| crystal | symmetry | case | functional | result |
|---|---|---|---|---|
| Ti₂TaAl | P4/mmm, No. 123 | - | LDA | electronic density of states near the Fermi level (within about 0.2 eV) 1.013 states/eV per atom; average electron speed at the Fermi level 3.420 10⁵ m/s |
| Pt2Mo-type VNi2 | Immm | - | AM05 | electronic density of states near the Fermi level (within about 0.2 eV) 0.834 states/eV per atom; average electron speed at the Fermi level 3.526 10⁵ m/s |
| ordered Hf₀.₅Ti₀.₅MoSi₂ | Pmm2, No. 25 | at 4.5 GPa | r²SCAN | electronic density of states near the Fermi level (within about 0.2 eV) 0.406 states/eV per atom |
| NiAs-type NbS | P6₃/mmc, No. 194 | at 2.5 GPa | HSE12s | electronic density of states near the Fermi level (within about 0.2 eV) 0.527 states/eV per atom; average electron speed at the Fermi level 6.784 10⁵ m/s |
| KPrO₂ | R3̄m, No. 166 | - | PBEsol | electronic density of states near the Fermi level (within about 0.2 eV) 1.419 states/eV per atom; average electron speed at the Fermi level 0.617 10⁵ m/s; spin polarisation of the electronic states near the Fermi level 100 %; largest on-site spin moment 1.875 μB |
| fluorite-type AuIn₂ | - | under uniaxial strain of -1.5% in the [111] direction | LDA | electronic density of states near the Fermi level (within about 0.2 eV) 0.346 states/eV per atom; average electron speed at the Fermi level 11.47 10⁵ m/s |
| tetragonal Mo2B | I4/mcm | - | LAK | electronic density of states near the Fermi level (within about 0.2 eV) 0.607 states/eV per atom |
| Ni₄CoAl₅ | P4/mmm, No. 123 | - | PBEsol | electronic density of states near the Fermi level (within about 0.2 eV) 0.461 states/eV per atom |
| AgCuBi | I4/mmm, No. 139 | under uniaxial strain of -2.4% in the [100] direction | PBEsol | electronic density of states near the Fermi level (within about 0.2 eV) 0.397 states/eV per atom; E_strain 2.269 meV per atom; uniaxial tensile stress (negative in compression) -1.604 GPa |
| AgCuPS4 | I-4 | - | SCAN+rVV10 | electronic density of states near the Fermi level (within about 0.2 eV) 0.637 states/eV per atom |
| Ca2Au4GaGe3 | P-4m2 | - | TPSS | electronic density of states near the Fermi level (within about 0.2 eV) 0.410 states/eV per atom |
| NbMoS₄ | R3m, No. 160 | +4.5% [112̄0]/[11̄00] shear strain | LDA | electronic density of states near the Fermi level (within about 0.2 eV) 0.443 states/eV per atom |